Calculated properties

A (10-10) slab of PdMnGe (roughly 10 Å in thickness, outermost Pd sites occupied by Ni) was studied in r2SCAN, where its density of states within about 0.2 eV of the Fermi level equals 0.395 states/eV per atom, its spin polarisation near the Fermi level equals -6.13 % and its largest spin moment on one atom equals 3.945 μB.
Within PBE, manganese(II) selenide (MnSe) (space group Fm-3m) (remark: not the ground state) is found to have a density of states within about 0.2 eV of the Fermi level of 0.522 states/eV per atom, a mean Fermi velocity of 5.428 10⁵ m/s, a spin polarisation near the Fermi level of -15.53 % and a largest spin moment on one atom of 4.338 μB.
Within PBEsol, a sheet of Nb2S3Te (space group Pmn21) (4 layers) is found to have a density of states within about 0.2 eV of the Fermi level of 0.748 states/eV per atom.
Within r2SCAN+rVV10, the (0 0 1) facet of aurostibite (gold diantimonide) (film thickness 6.7 Å) is found to have a density of states within about 0.2 eV of the Fermi level of 0.583 states/eV per atom.
SnNi₃ (space group Pmmn) was studied in PBE (remark: doubtful), where its density of states within about 0.2 eV of the Fermi level equals 0.679 states/eV per atom.
Within PBEsol, the (0 1 0) facet of NiCoHfSi₂ (space group C2/m) (film thickness 3.7 Å) is found to have a density of states within about 0.2 eV of the Fermi level of 0.598 states/eV per atom.
A (111) slab of cobalt (Co) (roughly 8 Å in thickness, outermost Co sites occupied by Rh) was studied in LDA, where its density of states within about 0.2 eV of the Fermi level equals 1.568 states/eV per atom, its spin polarisation near the Fermi level equals -27.00 % and its largest spin moment on one atom equals 1.772 μB.
Within PBEsol, the (11-20) facet of L11 AgPt (film thickness 5.6 Å) (remark: doubtful) is found to have a density of states within about 0.2 eV of the Fermi level of 0.609 states/eV per atom.